First-principles data

PBE0-D3(BJ) on r²SCAN+rVV10 geometries run on amorphous InGaZnO4, one H2 molecule, at one cell's lowest site, centred 2.14 Å from the nearest atom of the undisturbed glass, closest contact H to O 1.84 Å (remark: not checked against measurements; a learned potential made the glass; for the intact gas, which may also react with the glass; the energy may include a settling of the glass) finished: solution energy (from the free gas, negative if bound) = 0.34 eV
ωB97X-D3(BJ) run on the transition state of the gas-phase reaction RuO4 + Si(OH)(OSiH3)3 → RuO3(OSi(OSiH3)3)(OH), singlet path; second reactant: a molecular model of a lone silanol; surface modeled: silica finished: magnitude of the imaginary frequency = 953 cm-1, total Hirshfeld charge on the first reactant's atoms = 0.19 e
harmonic transition-state theory on RPBE//rev-vdW-DF2 run on SiH(CH3)3* → SiH(CH3)2* + CH3* on Ni(111) (remark: it probably has a faster way to split) finished: log10 of the backward rate constant in s⁻¹ (300 °C, per site at unit coverages) = -6.6, log10 of the reaction probability per collision from the gas (300 °C) = -22.0
r²SCAN ΔSCF on r²SCAN+rVV10 geometries run on (110) surface of molybdenum with a 2×1 superstructure of oxygen in threefold hollows at half-monolayer coverage, C atom (bonded to H, O and 2 C) of intact adsorbed iPrOH, coverage 0.89 per nm² (remark: not checked against measurements) finished: core-level C 1s binding-energy shift (relative to C bonded to H, O and 2 C in gaseous iPrOH, after adding the adsorbate-free surface's work function) = -0.31 eV, initial-state part of the C 1s shift (relative to C bonded to H, O and 2 C in gaseous iPrOH, after adding the adsorbate-free surface's work function) = 1.87 eV, final-state (screening) part of the C 1s shift (relative to C bonded to H, O and 2 C in gaseous iPrOH, after adding the adsorbate-free surface's work function) = -2.18 eV